Computed values

Q: What does rev-vdW-DF2 give for the band of the rock of CH3 bonded to N (mixed with the rock of CH3 bonded to C; the lower in wavenumber of 2 such; 6 modes per cell) at the reacting site after the step Si-H* + Hf(NEtMe)4 → Si-Hf(NEtMe)3* + HNEtMe on Si(111), with one H on each top Si atom (1.2 nm² cell) (remark: not checked against measurements; the product may have lower forms)?
A: The surface-normal component of the infrared intensity per cell is 10 km/mol.

Task: estimate the DFT (PBEsol) result for the band of the Si-O stretch of O bonded to Hf and Si (the lower in wavenumber of 2 such; 3 modes per cell) at the reacting site after the step O-H* + (O)2Hf(NEtMe)2* → (O)3Hf(NEtMe)* + HNEtMe (earlier: Hf(NEtMe)4 binds at O-H and loses NEtMe as HNEtMe, then the grafted group loses NEtMe as HNEtMe to another O-H) on amorphous SiO2 with 4.1 OH per nm² (1.5 nm² cell) (remark: not checked against measurements; one small patch, and a learned potential made the glass; the product may have lower forms; rough, from few k-points).
Answer: infrared intensity per cell, sum of the two in-plane polarizations 2300 km/mol

Q: What does r2SCAN+rVV10 give for the band of the N-H stretch of hydrogen-bonded NH2 bonded to Si (the lower in wavenumber of 2 such; one mode per cell) at the reacting site after the step N-HfCl(NH2)2* + NH3 → N-Hf(NH2)3* + HCl (earlier: HfCl4 binds at N-H and loses Cl as HCl, then NH3 replaces the grafted group's Cl with NH2, releasing HCl (twice)) on β-Si$_3$N$_4$(0001) with NH$_2$ and NH coverages of 6.0 and 6.0 nm⁻² (1.5 nm² cell) (remark: not checked against measurements; the product may have lower forms)?
A: The surface-normal component of the infrared intensity per cell is 100 km/mol.

Task: estimate the DFT (PBEsol) result for the band of the Si-H stretch of SiH bonded to two Ge and Si (one mode per cell) at the reacting site before the step Cl* + H* → HCl(g) (at neighbouring atoms of two dimers in one row (Si-Cl and Si-H)) on otherwise clean Si0.25Ge0.75(001)-2×1 (2.5 nm² cell) (remark: not checked against measurements; rough, from few k-points).
Answer: infrared intensity per cell, sum of the two in-plane polarizations 5.6 km/mol

Task: estimate the rev-vdW-DF2 result for the band of the bend of CH bonded to two C (the 6th highest in wavenumber of 9 such; one mode per cell) at the reacting site after the step O-H* + SiPh(OMe)3 → O-SiPh(OMe)2* + MeOH on hydroxylated α-Al2O3(0001), with 15.3 bridging OH per nm² (1.4 nm² cell) (remark: not checked against measurements; the product may have lower forms).
Answer: surface-normal component of the infrared intensity per cell 0.4 km/mol

Task: estimate the DFT (PBEsol) result for the band of the O-C stretch of CH bonded to two C and O (mixed with the C-C stretch of CH3 bonded to C; one mode per cell) at the reacting site after the step O-AlMe(OiPr)* + H2O → O-Al(OH)(OiPr)* + CH4 (earlier: AlMe2(OiPr) monomer binds at O-H and loses Me as CH4) on amorphous InGaZnO$_4$ surface with 6.9 OH groups per nm² (1.2 nm² cell) (remark: not checked against measurements; one small patch, and a learned potential made the glass; the product may have lower forms).
Answer: surface-normal component of the infrared intensity per cell 22 km/mol

Q: What does rev-vdW-DF2 give for the band of the antisymmetric Si-Cl stretch of Cl bonded to Si (mixed with the bend of GeH bonded to three Ge; 2 modes per cell) at the reacting site after the step SiH2Cl2(g) → SiHCl2* + H* (at the two atoms of one dimer (bare Ge and bare Ge)) on bare germanium (001) surface with a 2×1 reconstruction (2.6 nm² cell) (remark: not checked against measurements; the product may have lower forms)?
A: The surface-normal component of the infrared intensity per cell is 0.1 km/mol.

Task: estimate the r2SCAN+rVV10 result for the band of the C-C stretch of CH bonded to two C and Ru (mixed with the bend of CH bonded to two C and Ru; the highest in wavenumber of 4 such; one mode per cell) at the reacting site after the step C5H5* → C5H4* + H* (earlier: Cp is adsorbed alone) on adsorbate-free Ru(0001) (1.0 nm² cell) (remark: not checked against measurements; the product may have lower forms).
Answer: surface-normal component of the infrared intensity per cell 0.0 km/mol

Q: What does DFT (PBEsol) give for the band of the in-plane vibration of H bonded to three Mo (the 2nd highest in wavenumber of 3 such; 3 modes per cell) at the reacting site after the step SiH2* → SiH* + H* (earlier: SiH4 dissociates at its bond to H, then the fragment gives H to the face) on bare Mo(110) (1.1 nm² cell) (remark: not checked against measurements; the product may have lower forms)?
A: The surface-normal component of the infrared intensity per cell is 0.1 km/mol.

Q: What does r2SCAN+rVV10 give for the band of the in-plane vibration of H bonded to three Rh (the lower in wavenumber of 2 such; one mode per cell) at the reacting site before the step SiH3* → SiH2* + H* (earlier: SiH4 dissociates at its bond to H) on adsorbate-free Rh(111) (1.0 nm² cell) (remark: not checked against measurements; two H had left the Si atom beforehand, which the equation doesn't show)?
A: The surface-normal component of the infrared intensity per cell is 0.0 km/mol.

Q: What does DFT (PBEsol) give for the band of the symmetric La-F stretch of F bonded to two La (mixed with the antisymmetric La-F stretch of F bonded to four La; antisymmetric La-F stretch of F bonded to three La; one mode per cell) on fluorinated hexagonal La2O3(0001), with 15.0 F per nm² (1.2 nm² cell) (remark: not checked against measurements; one of several forms of this termination; less sure, as it couples to atoms that were held; rough, from few k-points)?
A: The infrared intensity per cell, sum of the two in-plane polarizations is 10 km/mol.